{"formula": "the aqueous cleavage of the Si-O bond of Si(CH3)(OH)2-OSi(OH)3 (a cluster model of a low-k organosilicate) by H2F3⁻", "case": "3 further explicit waters, etchant at 1 mol/L, associative path", "xc": "ωB97M-V/C-PCM//B3LYP-D4", "remark": "this method missed its lab check; in ωB97M-V/SMD it lies below a neighboring minimum, so is no barrier from that side", "relative free energy of the second transition structure (H transfer) at 25 °C, with the sum of the isolated reactants set to zero [kJ/mol]": 55.0}
{"formula": "TiSi2", "sg": "Fddd", "case": "randomly placed Mo atoms on Ti sites, 2.9 per 100 lattice sites, or 9% of the Ti sites", "xc": "DFT (PBEsol)", "g(EF), electronic density of states per atom at the Fermi level [states/(eV atom)]": 0.30}
{"formula": "Ta2N", "sg": "P-31m", "case": "Zr migration by the vacancy mechanism, on Ta's site, paired with a vacancy of Ta, rich limits set by the pure elements or spontaneous vacancies, ignoring other compounds", "xc": "PBEsol on r2SCAN geometries", "remark": "the same calculation in r2SCAN missed its lab check; diffusion in real samples may be far faster", "Ea for diffusion, equilibrium cv, Ta-rich [eV]": 6.40, "Ea for diffusion, equilibrium cv, N-rich [eV]": 4.81}
{"formula": "Ga vacancy near the SiO2/GaN(1-100) interface", "case": "0.6 Å into GaN from interface 2, local environment 3 N + 1 O", "xc": "HSE06 hybrid DFT", "remark": "one site in one model; the carrier is trapped on other atoms nearby", "spin-only total magnetic moment of the supercell, charge state +1 [Bohr magnetons]": 0.00, "smallest N-N interatomic distance across the vacant site (charge state +1) [Å]": 1.09}
{"formula": "chlorine-covered germanium (001) 2×1 surface", "case": "reaction Ge2H6(g) + Cl* → GeH3* + GeH3Cl(g) (exchange with a surface group; the two bonds swap partners) at a surface Ge atom, cell cross-section 2.56 nm² parallel to the surface", "xc": "r2SCAN+rVV10", "remark": "the saddle covers only a later part of the step", "zero-point vibrational energy (ZPVE) correction to the barrier height, measured from the adsorbed state [eV]": -0.04, "ZPE correction to the transition state energy, referenced to the separated reactants [eV]": -0.02}
{"formula": "Al(CH3)3* → Al(CH3)2* + CH3* on Mo(321) with 7.2 CH3/nm² preadsorbed", "case": "1.11 nm² of surface per periodic cell", "xc": "harmonic transition-state theory on r2SCAN+rVV10//rev-vdW-DF2", "remark": "the same calculation in rev-vdW-DF2 missed its lab check on clean surfaces' barriers; the saddle has no imaginary mode on a rigid slab; the layer rearranges into a higher form than its reference, and a lower one may exist; the search may have missed a lower arrangement of the layer; may be too fast, as any rise to the separated fragments isn't counted", "log₁₀ of the reaction probability per gas-surface collision at 300 °C, without blocking by the layer": -8.0}
{"formula": "amorphous In-Ga-Zn oxide (In:Ga:Zn = 1:2:1)", "case": "O atom (bonded to 2 In, 1 Ga and 1 Zn; to 2 In and 1 Zn without the defect; 3.88 Å from the defect) at an O vacancy holding two H (charge +2; as one H on metal and a hydroxyl; the missing O was bonded to 1 In, 1 Ga and 1 Zn; nearest metals Zn at 1.9 Å, Ga at 2.1 Å, In at 2.9 Å, Ga at 3.3 Å and Ga at 3.3 Å)", "xc": "r2SCAN meta-GGA", "remark": "such values missed their lab check; a learned potential made the glass", "nuclear quadrupole coupling constant C_Q of ¹⁷O [MHz]": -2.07, "quadrupolar asymmetry parameter ηQ": 0.86}
{"formula": "In-Zn-O in the amorphous phase (In:Zn at. ratio 1:3)", "case": "O atom (bonded to 4 Zn; 2.77 Å from the defect) at interstitial H (charge -1; as H on metal; nearest metals Zn at 1.6 Å, Zn at 1.7 Å, Zn at 2.8 Å, Zn at 3.1 Å and Zn at 3.2 Å)", "xc": "r2SCAN meta-GGA", "remark": "not checked against measurements; a learned potential made the glass; usually not the lowest form at this charge; includes a lasting rearrangement of the glass; without the cell's charged background, about 0.2 eV higher per unit of positive charge; with the core hole its sign may differ", "initial-state oxygen 1s core-electron binding energy minus its mean value in the film without defects [eV]": 0.63, "O 1s binding energy shift without final-state effects, relative to the same atom in the absence of the defect [eV]": 0.43}
{"formula": "rhombohedral perovskite LaAlO3", "case": "vacancy–N complex (V_{O}–N_{O}), charge -1, atom: Al with 1 N at 1.89 Å and 4 O at 1.89 to 1.92 Å, 1.9 Å from the defect", "xc": "r2SCAN meta-GGA", "QTAIM atomic charge of Al in the ground state [e]": 2.17, "Bader charge difference Δq of Al (defective minus pristine crystal) [e]": -0.35}
{"formula": "wurtzite ZnO", "sg": "P63mc", "case": "Sn on Zn's site next to interstitial H, net spin 0 μB at charge +3 and 1 μB at charge +2, in a metastable form at charge +3", "xc": "HISS", "remark": "one charge is never the lowest (negative U); the pair isn't bound at some charges; from an extrapolated curve; such values missed their lab check", "Franck–Condon relaxation energy in charge state +2 after a vertical transition from charge state +3 [eV]": 1.09}
{"formula": "shorted metal-ferroelectric-metal structure of Pca2_1 Hf0.5Zr0.5O2(001) with Mo(110) as top and bottom electrodes", "case": "8 cation planes thick, ordered alloy, bcc Mo strained to fit the film, abrupt single-domain model, polarization counted from cubic fluorite, with 1/6 O removed for each outermost cation at its top interface, at the bottom electrode", "xc": "LDA on r2SCAN+rVV10 geometries", "remark": "the same calculation in r2SCAN+rVV10 missed its lab check; includes any change in the interface's bonding", "switching-induced shift of the electron injection barrier (P away from minus toward the electrode) [eV]": 0.05}
{"formula": "clean Si0.5Ge0.5(100) with the p(2×2) buckled-dimer reconstruction", "case": "recoil ejection of Ge from the surface, kick along the outward normal to Ge, 3 Ge-Ge and 1 Ge-Si bonds to the surface, 1.50 Å below the highest atom, 1.22 nm² cell at 0 K", "xc": "r2SCAN meta-GGA", "remark": "on a coarse k-mesh that may miss the band edges", "computed band gap Eg of the slab prior to recoil [eV]": 0.58}
{"formula": "wurtzite GaN", "sg": "P63mc", "case": "As on N's site next to Fe on Ga's site, charge 0, spin 5/2, about C3v symmetry, nucleus: Ga with 4 N at 1.96 to 1.97 Å, 5.62 Å from the atom with the most spin", "xc": "DD-PBE0 on HSE06 geometries", "remark": "the isotropic part lacks core polarization", "isotropic hf interaction constant a of ⁶⁹Ga [MHz]": -3.03, "axial hyperfine coupling constant b of ⁶⁹Ga (with A∥ = a + 2b) [MHz]": 0.16}
{"formula": "thermal ALD of HfN on Hf/N-terminated HfN(100) from Hf(N(CH3)2)4, then NH3", "case": "doses: 10 Pa for 2 s then 100 Pa for 10 s, with 5 s purges", "xc": "a mean-field microkinetic model on rev-vdW-DF2 (worse than guessing on published processes)", "remark": "this model missed its lab check; the model lacks some of a nitride's states, so a lack of growth may be false; growth from the precursor alone may be false; the model has no sink for the precursor's carbon, so any that stays limits growth; saturation is unsure, as dense layers rebuild the surface; unlimited, CVD-like growth from an endless supply of gas, off the film's composition, with solid C favoured", "net Hf atom uptake per ALD cycle at 400 °C [atoms/nm²]": 3.1, "net N atom uptake per ALD cycle at 400 °C [atoms/nm²]": 4.1}
{"formula": "MgZnO2 (Pmc21) with Mo on 12.5% of the Mg sites (2.6×10²¹ cm⁻³)", "case": "ordered alloy, periodic array of neutral dopants, at the undoped r2SCAN lattice, site symmetry 1, no spin-orbit coupling", "xc": "TASK on r2SCAN geometries", "remark": "not checked against measurements; the host is distorted throughout the cell; another form is close in energy, and other methods may prefer it", "mean energy of the minority-spin Mo d level in the conduction band above the valence band edge [eV]": 5.46, "bottom of the minority-spin molybdenum d level in the conduction band above the valence band edge [eV]": 4.55, "E_top of the minority-spin Mo d conduction-band level − E_VBM [eV]": 7.55, "filling fraction of the minority-spin Mo d level resonant with the conduction band [%]": 0.0, "percentage of the minority-spin Mo d level in the conduction band residing on the Mo atom [%]": 63}
{"formula": "O2 adsorbed on Ru(10-15) in the presence of 1.8 preadsorbed ethylbenzene molecules per nm²", "case": "1.69 nm² cell, PhEt: ethylbenzene", "xc": "rev-vdW-DF2", "remark": "an adsorbed state may be short-lived; only a state on top of the layer, and a chemisorbed one may have been missed; it may split as it lands", "net adsorbate charge (Bader partitioning of the electron density) [e]": -0.26, "work-function difference between the surface with and without the adsorbate [eV]": 0.41, "highest-frequency harmonic mode of the adsorbate [cm⁻¹]": 1319}
{"formula": "elementary step AlH(CH3)2* → Al(CH3)2* + H* on Al3Sc(111) (Al/Sc termination, Sc precoverage 10.3 nm⁻²)", "case": "1.16 nm² of surface per periodic cell", "xc": "RPBE//rev-vdW-DF2", "remark": "the program warned about an electronic state", "Ea,rev (from separately adsorbed products) [eV]": 0.86}
{"formula": "gas-phase ion-pair formation e⁻ + Si(iBu)F3 → Si(iBu)F2⁺ + F⁻ + e⁻", "xc": "CCSD(T)//ωB97X-D3(BJ)", "remark": "not checked against measurements", "Eth (thermochemical, 0 K) [eV]": 10.82}
{"formula": "2H-WS2", "case": "vacancy–N complex (V_{S}–N_{S}), 2H polytype, at the measured lattice, charge -1, C1 symmetry, local vibrational mode: the 2nd highest of 4", "xc": "r2SCAN meta-GGA", "kinetic energy distribution (KED) fraction for the N atom in the defect": 0.94, "fraction of the mode's kinetic energy on a W atom 1.99 Å from the defect's N atom": 0.02, "vibration angle of the defect's N atom with respect to the c-axis [degrees]": 50}
{"formula": "HfO2", "sg": "Pca21", "case": "Y on Hf's site, charge 0, spin 1/2, about C1 symmetry", "xc": "r2SCAN on HSE06 geometries", "remark": "a lower, rearranged state exists; the defect's images may have set the spin's place; the electron may be partly the host's own", "combined contribution of all hafnium atoms to the net spin magnetisation [electrons]": -0.04, "combined contribution of all oxygen atoms to the net spin magnetisation [electrons]": 1.04, "combined contribution of all yttrium atoms to the net spin magnetisation [electrons]": 0.00}
{"formula": "zinc-blende GaAs", "sg": "F-43m", "case": "Zn interstitial (Zn_{i}), net charge +2 e", "xc": "HSE06 (partly with r2SCAN force constants) + T-matrix", "remark": "not checked against measurements; the defect's scattering is probably a little low; a charged defect's resonance can depend on the cell's size", "lowest phonon scattering resonance frequency (sharp or broad) from phase-shift analysis [THz]": 3.6}
{"formula": "Nb atom inserted into amorphous Si3N4", "case": "charge +1 e, most stable site in each amorphous cell, cell-averaged", "xc": "r2SCAN meta-GGA", "remark": "this method missed its lab check; a learned potential made the glass; the guest binds to a flaw of the glass in some cells", "d_min(Nb–X), X = any neighbouring atom [Å]": 2.03}
{"formula": "atomic Cl on the N-terminated ε-TaN(10-11) surface", "case": "Cl at 1.2 at./nm², strongest binding site", "xc": "rev-vdW-DF2", "remark": "this method missed its lab check on pure metals", "chemisorption energy of Cl relative to HCl(g) − ½ H2(g), negative if exothermic [eV]": -2.48}
{"formula": "Rh atom inserted into amorphous Na2Si2O5", "case": "charge state +3, EF at midgap, averaged over the lowest-energy site of each cell", "xc": "HSE06 on r2SCAN geometries", "remark": "not checked against measurements; a learned potential made the glass", "solution energy referenced to the isolated Rh atom [eV]": -0.54}
{"formula": "(V_O + H) near the interface of amorphous SiO2 with overlying monoclinic HfO2(001)", "case": "2.5 Å from interface 1, on the monoclinic HfO2 side", "xc": "r2SCAN meta-GGA", "remark": "one site in one model; a nearby site is lower; a lower state of another sort isn't counted; includes a wider rearrangement of the stack; the same calculation in HSE06 missed its lab check", "defect level (+1/-1) measured from the valence band edge of monoclinic HfO2 [eV]": 3.79}
{"formula": "surface obtained from bare a-Al2O3 by exchanging 5.4 O per nm² for 2 Br apiece", "case": "reaction O(surface) + Br2(g) → 2 Br(surface) + 1/2 O2(g), simulation cell with a 1.11 nm² cross-section parallel to the surface", "xc": "HSE06//r2SCAN+rVV10", "remark": "not checked against measurements; a rebuilt layer, which a real surface needn't reach; one patch of a glass that a learned potential made; the slab may be too thin", "mean differential reaction energy over the range from zero to this coverage [eV]": 0.98}
{"formula": "N2H4 on Ir(211) in the presence of preadsorbed acac (1.6 ligands/nm²)", "case": "1.82 nm² cell, acac: acetylacetonate", "xc": "r2SCAN+rVV10//rev-vdW-DF2", "remark": "the same calculation in rev-vdW-DF2 missed its lab check on clean surfaces; the layer rearranges into a higher form than its reference, and a lower one may exist; the layer has a lower arrangement that the search missed; the search may have missed a lower arrangement of the layer", "adsorption energy (negative values indicate binding) [eV]": -2.30}
{"formula": "Sc,Mo:Hf0.5Zr0.5O2, orthorhombic Pbcn, 12.5% Sc + 6.25% Mo on cation sites", "case": "σ = 0, single SQS configuration, Hf13Zr13Sc4Mo2O64", "xc": "r2SCAN+rVV10", "remark": "not checked against measurements", "shortest lattice parameter of the pseudocubic cell [Å]": 4.926, "intermediate pseudo-cubic cell parameter [Å]": 5.188, "maximum pseudocubic lattice parameter [Å]": 5.690}
{"formula": "non-crystalline GeO2", "case": "one N2 molecule", "xc": "r2SCAN on r2SCAN+rVV10 geometries", "remark": "not checked against measurements; a learned potential made the glass", "dissolution energy at the most favourable site (referenced to the free gas, negative for binding, 5-cell median) [eV]": -0.07}
{"formula": "In-Zn-O in the amorphous phase (In:Zn at. ratio 2:1)", "case": "O atom (bonded to 2 In and 1 Zn at 1.87 to 2.13 Å), no defects, quench #3", "xc": "HSE06 on r2SCAN geometries", "remark": "such values missed their lab check; a learned potential made the glass", "nuclear quadrupole coupling constant C_Q of ¹⁷O [MHz]": 4.94}
{"formula": "In-Zn-O in the amorphous phase (In:Zn at. ratio 5:1)", "case": "O atom (bonded to 3 In and 1 Zn; 3.25 Å from the defect) at interstitial H (charge -1; as H on metal; nearest metals Zn at 1.7 Å, In at 2.2 Å, In at 2.4 Å, Zn at 3.1 Å and In at 3.1 Å)", "xc": "r2SCAN meta-GGA", "remark": "such values missed their lab check; a learned potential made the glass; usually not the lowest form at this charge; includes a lasting rearrangement of the glass", "nuclear quadrupole coupling constant C_Q of ¹⁷O [MHz]": -1.12, "quadrupolar asymmetry parameter ηQ": 0.85}
{"formula": "InP(110) surface carrying 4.1 adsorbed oxygen atoms per nm², with no adsorbates beforehand", "case": "simulation cell with a 1.47 nm² cross-section parallel to the surface", "xc": "r2SCAN+rVV10", "remark": "a rebuilt layer, which a real surface needn't reach; from a provisional projection", "mean O–In bond ICOHP for added O coordinated by 1 In and 1 P atoms [eV]": -3.20, "mean O-In bond order ICOBI for added O bonded to 1 In and 1 P": 0.43, "mean O–P bond ICOHP for added O coordinated by 1 In and 1 P atoms [eV]": -12.29, "ICOBI O–P bond order averaged over added O with 1 In and 1 P neighbors": 1.03}